revPBE gives a sheet of NiI2 a VBM depth below vacuum of 5.23 eV.
GGA-PBEsol gives LiSr2Ge3 in Pnnm (-2% uniaxial strain along [010]) a cell volume per atom of 24.2 Å^3/atom.
GGA-PBE gives monoclinic Ni2TeCS2 in P2_1, No. 4 (-1% equibiaxial strain in (001)) a mean density of states in a window of roughly ±0.4 eV centred on EF of 0.553 states/eV per atom, a strain energy of 1.510 meV atom⁻¹ and a mean biaxial stress (tension positive) of -1.468 GPa.
AM05 predicts that orthorhombic Sr6SiGeO2 in Pmma, No. 51 (67% unlike-species pairs, Pmma ordering) (remark: doubtful: it includes the strain energy of another functional's geometry) has a relative energy vs. Imm2 ordering of -0.040 meV atom⁻¹.
revPBE predicts that half-Heusler MnCoSb has a magnetic moment of 1.00 μB per atom. Measurements on it find a saturation moment per atom of 1.4 μB (C1b).
HSEsol gives tetragonal WS2 (tungsten disulfide) in P4_2/mnm, No. 136 (lattice parameters set to SnS2 values) a theoretical bandgap of 0.00 eV. In the lab, unstrained WS2 (2H, P63/mmc) shows a band gap of 1.35 eV (single crystal, 300 K, indirect, optical absorption).
PBE0 predicts that antifluorite rubidium selenide in Fm-3m, No. 225 has a theoretical min. direct gap of 3.941 eV.
MACE-MPA-0 (machine-learned potential) gives orthorhombic TiSnS4 in Imma, No. 74 a G_VRH of 23.88 GPa and an aggregate Young's modulus Y (VRH) of 61.06 GPa.